## Rh(acac)(CO)2 adsorbed on Rh(211) precovered with 7.3 CO per nm², 1.78 nm² cell, acac: acetylacetonate
rev-vdW-DF2 results
shortest bond from adsorbate Rh to surface Rh: 2.63 Å
shortest bond from adsorbate O to surface Rh: 2.21 Å
shortest bond from adsorbate C to surface Rh: 1.93 Å
longest C-C bond length within the adsorbate: 1.50 Å
longest Rh-O bond length within the adsorbate: 2.16 Å
longest C-O bond length within the adsorbate: 1.30 Å